DFT results

When the etch step (*O)2SiF2 + CF3(g) → (*O)SiF2• + *OCF3 (CF3• breaking the Si-O back bond, from the O side; once the site has reacted with 1 HF) on amorphous SiO2 (4.1 F nm⁻²) (at a site where one Si atom starts bonded to F at 1.56, F at 1.57, O at 1.60, O at 1.60 Å, 1.45 nm² cell) is calculated with r2SCAN+rVV10 (remark: one patch of a glass that a learned potential made; one site of one small amorphous model; the surface is metastable, as it has a lower form), the net Bader charge on the reacting O atom at the saddle point is -1.35 e, the net Bader charge on the reacting Si atom at the saddle point is 2.93 e and the net Bader charge on the reacting C atom at the saddle point is 2.13 e. We ran r2SCAN+rVV10 on the reaction O-H* + O-AlMe(OiPr)* → (O)2Al(OiPr)* + CH4 (later ligand exchange; following O-H* + AlMe2(OiPr) → O-AlMe(OiPr)* + CH4; the grafted Al is bonded to one O and one OH of the surface) on monoclinic HfO2(-111) ALD starting surface with 2.3 terminal hydroxyls and 2.3 bridging hydroxyls (OH) per nm² (1.31 nm² cell) and found that its q_Bader of the reacting O atom at the TS is -1.44 e, its q_Bader of the reacting H atom at the TS is 0.41 e, its q_Bader of the reacting Al atom at the TS is 2.54 e and its q_Bader of the reacting C atom at the TS is -0.62 e.